DFT results

Calculations on orthorhombic CdPb₃Te₄ (cadmium lead telluride) [Pmm2] with HSE06 yield a lowest optical phonon at the zone centre (negative if imaginary) of 17.94 cm⁻¹.

With PET-OMAD-S (machine-learned potential), we obtain for rhombohedral Ba-Pd-Cu-Ga compound BaPdCuGa [R3m] (-1.5% (0001) biaxial strain) a lowest optical phonon at the zone centre (negative if imaginary) of 50.34 cm⁻¹.

With PBEsol, we obtain for rhombohedral YAgSSe [R-3m] a lowest optical phonon at the zone centre (negative if imaginary) of 50.73 cm⁻¹.

With PBEsol, we obtain for In6P4AsSb [P3m1] a lowest optical phonon at the zone centre (negative if imaginary) of 25.74 cm⁻¹, a mean lattice thermal conductivity at 300 K of 8.245 W/(m K), a lattice thermal conductivity across the c axis at 300 K of 9.878 W/(m K) and a mean lattice thermal conductivity at 300 K with a single isotope of each element of 8.268 W/(m K).

With HSE06, we obtain for trigonal Ge₅C [P3m1] a lowest optical phonon at the zone centre (negative if imaginary) of 61.82 cm⁻¹.

Calculations on LaIrSiO [P4/nmm] with MACE-MPA-0 (machine-learned potential) yield a lowest optical phonon at the zone centre (negative if imaginary) of 61.58 cm⁻¹.

With r2SCAN, we obtain for chalcopyrite-type zinc germanium diphosphide (-1.5% (001) biaxial strain) a lowest optical phonon at the zone centre (negative if imaginary) of 100.9 cm⁻¹, a mean electronic relative permittivity of 10.55 and a long-wavelength refractive index (mean over directions) of 3.248. As measured, unstrained ZnGeP2 (chalcopyrite, I-42d) has an electronic permittivity of 10.07 and a refractive index of 3.09.

With MACE-MPA-0 (machine-learned potential), we obtain for InGa2AsSb2 [P3m1] (-4.5% biaxial strain in the (10-10) plane, other dimensions held) a lowest optical phonon at the zone centre (negative if imaginary) of 29.66 cm⁻¹.

Calculations on Ba4SrAu2S7O [Cm] (+1.5% biaxial strain in the (100) plane) with PBEsol yield a lowest optical phonon at the zone centre (negative if imaginary) of 41.69 cm⁻¹.

With HSE06, we obtain for Zr8In [I4/mmm] a lowest optical phonon at the zone centre (negative if imaginary) of 85.55 cm⁻¹.

Calculations on Cs2BeO2 [I4/mmm] with r2SCAN yield a lowest optical phonon at the zone centre (negative if imaginary) of 49.86 cm⁻¹.

Calculations on orthorhombic Ir-Ni compound IrNi [Pmmn] with PBEsol yield a lowest optical phonon at the zone centre (negative if imaginary) of 139.3 cm⁻¹, an electron-phonon coupling constant λ of 0.278 and an electrons' mean free path at 300 K of 6.328 nm.

Calculations on hexagonal Fe₃Sn with r2SCAN yield a lowest optical phonon at the zone centre (negative if imaginary) of 102.1 cm⁻¹.

Calculations on rhombohedral CrB₃ (chromium boride) [R-3m] with HSE06 yield a lowest optical phonon at the zone centre (negative if imaginary) of 302.9 cm⁻¹.

Calculations on TaCoNiCu [Pmmm] with HSE06 (remark: doubtful: a missing or small moment may come from starting with too little spin, or none) yield a lowest optical phonon at the zone centre (negative if imaginary) of 125.0 cm⁻¹.

Calculations on NbS [P-6m2] (+2% biaxial strain in the (10-10) plane) with HSE06 yield a lowest optical phonon at the zone centre (negative if imaginary) of 352.5 cm⁻¹.

With optB88-vdW, we obtain for rhombohedral lithium hexachlorohafnate [R-3] a lowest optical phonon at the zone centre (negative if imaginary) of 87.22 cm⁻¹.

Calculations on rhombohedral RbLi₂SbBr₆ [R-3] (-0.8% (0001) biaxial strain) with PET-MAD-S 1.6 (machine-learned potential) yield a lowest optical phonon at the zone centre (negative if imaginary) of 38.28 cm⁻¹.

Calculations on Ni2In-type Zr₂Al with PBEsol yield a lowest optical phonon at the zone centre (negative if imaginary) of 106.2 cm⁻¹.

With PBEsol, we obtain for CaBeZn2O4 [I-42m] a lowest optical phonon at the zone centre (negative if imaginary) of 142.7 cm⁻¹.

With PET-MAD-S 1.6 (machine-learned potential), we obtain for orthorhombic W-Ti compound WTi₃ [Cmmm] a lowest optical phonon at the zone centre (negative if imaginary) of -97.33 cm⁻¹.

With SevenNet-l3i5 (machine-learned potential), we obtain for monoclinic Nb₂Ti₂CN₃ [Pm] a lowest optical phonon at the zone centre (negative if imaginary) of 146.9 cm⁻¹.

With MACE-MPA-0 (machine-learned potential), we obtain for hexagonal Ti-Ni-Zn compound Ti₃Ni₂Zn₃ [P-62m] a lowest optical phonon at the zone centre (negative if imaginary) of 107.2 cm⁻¹.

With PBEsol, we obtain for rhombohedral InGa₂Al₂As₅ (indium gallium aluminum arsenide) [R3m] a lowest optical phonon at the zone centre (negative if imaginary) of 37.14 cm⁻¹, a mean lattice thermal conductivity at 300 K of 17.38 W/(m K), a lattice thermal conductivity across the c axis at 300 K of 20.95 W/(m K) and a mean lattice thermal conductivity at 300 K with a single isotope of each element of 17.49 W/(m K).

Calculations on rhombohedral Mn-Fe-Co compound MnFe₂Co [R-3m] with r2SCAN yield a lowest optical phonon at the zone centre (negative if imaginary) of 96.34 cm⁻¹.

With PBEsol, we obtain for gamma-TiCu [P4/nmm] (+3% biaxial strain in the (110) plane) a lowest optical phonon at the zone centre (negative if imaginary) of 153.8 cm⁻¹.

With r2SCAN, we obtain for rhombohedral Na₄RaP₂ (sodium radium phosphide) [R-3m] a lowest optical phonon at the zone centre (negative if imaginary) of 57.64 cm⁻¹.

With r2SCAN, we obtain for tetragonal Ti-W compound Ti₂W [I4/mmm] (-1.5% (001) biaxial strain) a lowest optical phonon at the zone centre (negative if imaginary) of 176.1 cm⁻¹.

With r2SCAN, we obtain for rhombohedral Ra₂LaSbO₆ [R-3] (remark: doubtful: the cell may not be fully relaxed) a lowest optical phonon at the zone centre (negative if imaginary) of 55.50 cm⁻¹.

Calculations on tetragonal AgGa₂AsTe₂ [I-4m2] with HSE06 yield a lowest optical phonon at the zone centre (negative if imaginary) of 35.38 cm⁻¹.

With r2SCAN, we obtain for SnGe6C [P3m1] (+2.25% uniaxial strain along [0001]) a lowest optical phonon at the zone centre (negative if imaginary) of 46.47 cm⁻¹.

Calculations on hexagonal RbAlPH [P6₃mc] with PBEsol yield a lowest optical phonon at the zone centre (negative if imaginary) of 62.84 cm⁻¹, a mean electronic relative permittivity of 5.558, a long-wavelength refractive index (mean over directions) of 2.357 and a birefringence (extraordinary less ordinary index) of -0.367.